Compound & Space group & Functional & Result \\
\hline
Tl2Ba3PuO9 & No. 164 & r²SCAN shifted to the HSE06 gap & theoretical onset above band gap 0.68 eV; onset of direct absorption at 10 per μm 2.95 eV; direct absorption at 589 nm 0.80 per μm; efficiency of an ideal solar cell 0.5 μm thick by direct absorption 12.1 % \\
LaNb2Ni9 & No. 166 & r2SCAN & resistivity times mean free path along worst axis 21.1 ×10⁻¹⁶ Ω m² \\
Sc5Ni2Pt & I4/mcm & r2SCAN & interband ε2 (0.5 eV) 73; interband ε2 (0.75 eV) 56; interband ε2 (1 eV) 35; interband ε2 (1.25 eV) 29; interband ε2 (1.5 eV) 21; interband ε2 (2 eV) 15 \\
La3Au4Al4 & Immm & r2SCAN & elastic constant (C11) 116 GPa; elastic constant (C12) 59.1 GPa; elastic constant (C13) 67.8 GPa; elastic constant (C22) 151 GPa; elastic constant (C23) 74.2 GPa; elastic constant (C33) 141 GPa \\
tetragonal Na2CoP2O7 & - & r²SCAN+U & nearest neighbours (P–O) 1.50 Å; nearest neighbours (Co–O) 1.95 Å; nearest neighbours (Na–O) 2.38 Å \\
Cs2SrCoF6 & No. 225 & r²SCAN+U shifted to the HSE06 gap & onset of direct absorption at 10 per μm 8.06 eV; direct absorption at 589 nm 0.00 per μm; efficiency of an ideal solar cell 0.5 μm thick by direct absorption 0.0 % \\
MgIrPdSn & No. 216 & r2SCAN & reflectance (450 nm) 32 %; reflectance (550 nm) 42 %; reflectance (633 nm) 49 %; reflectance (650 nm) 51 % \\
Ba2ScGaS5 & Cmc21 & r²SCAN+rVV10 shifted to the HSE06 gap & refractive index at 589 nm (along a) 2.49; refractive index at 589 nm (along b) 2.42; refractive index at 589 nm (along c) 2.42 \\
Zr3NiAl2N & No. 227 & r2SCAN & reflectance (450 nm) 39 %; reflectance (550 nm) 54 %; reflectance (633 nm) 50 %; reflectance (650 nm) 49 % \\
Sc4HfPd5 & P4/mmm & r2SCAN & nearest neighbours (Hf–Pd) 2.82 Å; nearest neighbours (Sc–Pd) 2.85 Å \\
C6H8O4Zn & No. 2 & HSE06 & theoretical least direct gap 6.92 eV; theoretical band gap with spin-orbit coupling 6.92 eV \\
Sr2Pd4CuAs3 & No. 115 & r2SCAN & unscreened plasma energy of free electrons 4.00 eV; least unscreened plasma energy over polarisations 3.06 eV; lowest plasmon 13.45 eV; plasmonic quality −ε1/ε2 at 633 nm 0.13; sunlight absorbed by an opaque piece 46 %; daylight through a 10 nm film 40 % \\
finnemanite (Pb5As3O9Cl) & - & r2SCAN & electron effective mass 0.63 electron masses \\
C6H6IN & No. 145 & r²SCAN+rVV10 & electrons per atom (filled shells, I 5p) 4.9; band centre from the valence band top (filled shells, I 5p) -2.40 eV \\
ScPd2Ga2Sn & No. 164 & r2SCAN & bulk modulus 95 GPa \\
Ce4CS3 & No. 13 & r2SCAN & formation energy -1.86 eV per atom \\